Computed values

When a (100)-oriented surface of Pb4MgS4Se (#44) (4.1 Å thick) is calculated with revTPSS (remark: doubtful: it includes the strain energy of another functional's geometry), the surface energy per unit area is 0.3 J/m2. We ran DFT (PBEsol) on the (110) surface of MoRh5Ga4 (P4/mmm) (8.1 Å film) and found that its density of states within about 0.2 eV of the Fermi energy is 0.664 states/eV per atom.